Computed values

When rhombohedral PtBa2Ge (#160) is calculated with r2SCAN+rVV10, the bandwidth of hyperbolic dispersion is 0.00 eV and the mean interband ε″ (800–2500 nm) is 25.

We ran DFT-r2SCAN on tetragonal Pd2Mg2Sr (#139) and found that its bandwidth of hyperbolic dispersion is 0.00 eV and its mean interband ε″ (800–2500 nm) is 33.

When TiP-type zirconium monoarsenide is calculated with DFT-r2SCAN, the bandwidth of hyperbolic dispersion is 0.00 eV and the mean interband ε″ (800–2500 nm) is 35.

We ran DFT-r2SCAN on Sc3PdPtIn3 (P-6) and found that its bandwidth of hyperbolic dispersion is 0.00 eV and its mean interband ε″ (800–2500 nm) is 38.

When orthorhombic Tl5Lu3 (#63) is calculated with DFT-r2SCAN, the bandwidth of hyperbolic dispersion is 0.00 eV and the mean interband ε″ (800–2500 nm) is 54.

We ran DFT-r2SCAN on orthorhombic Ga3AgSr2 (#69) and found that its bandwidth of hyperbolic dispersion is 0.00 eV and its mean interband ε″ (800–2500 nm) is 36.

When hexagonal Sn2AlSc6 (#189) is calculated with DFT-r2SCAN, the bandwidth of hyperbolic dispersion is 0.00 eV and the mean interband ε″ (800–2500 nm) is 20.

When MgPdZn2 (I4/mmm) is calculated with DFT-r2SCAN, the bandwidth of hyperbolic dispersion is 0.00 eV and the mean interband ε″ (800–2500 nm) is 19.

When monoclinic CuIr2Mg8 (#12) is calculated with DFT-r2SCAN, the bandwidth of hyperbolic dispersion is 0.00 eV and the mean interband ε″ (800–2500 nm) is 42.

We ran DFT-r2SCAN on orthorhombic ZnIrSc3 (#63) and found that its bandwidth of hyperbolic dispersion is 0.00 eV and its mean interband ε″ (800–2500 nm) is 42.

When tetragonal Ga6ZnLa (#123) is calculated with DFT-r2SCAN, the bandwidth of hyperbolic dispersion is 0.00 eV and the mean interband ε″ (800–2500 nm) is 37.

We ran DFT-r2SCAN on hexagonal AlHf6P2 (#189) and found that its bandwidth of hyperbolic dispersion is 0.00 eV and its mean interband ε″ (800–2500 nm) is 30.